Computed values

formula & symmetry & case & functional & remark & mean initial-state Si 2p binding energy shift of 2 atoms at 3.4 Å from the defect centre, relative to the pristine crystal [eV] & initial-state C 1s core-level binding energy shift relative to the pristine crystal for an atom 3.4 Å from the defect center [eV] & initial-state ΔEB(Si 2p) w.r.t. perfect crystal (avg. of 2 atoms at r = 4.0 Å from defect center, lower-valued of 2 site types at this r) [eV] & initial-state Si 2p core-level binding energy shift relative to the pristine crystal for an atom 4.0 Å from the defect center (higher value of 2 inequivalent site types at that distance) [eV] & initial-state Si 2p core-level binding energy shift relative to the pristine crystal for an atom 4.5 Å from the defect center [eV] \\
\hline
4H-silicon carbide & #186 & As–vacancy complex (As_Si–V_Si), 4H polytype, charge -3, on the Si site with 4 C at 1.88 to 1.89 Å and the Si site with 4 C at 1.89 to 1.90 Å & DFT (r2SCAN) & such values missed their lab check & -1.54 & -2.71 & -1.52 & -1.46 & -1.45 \\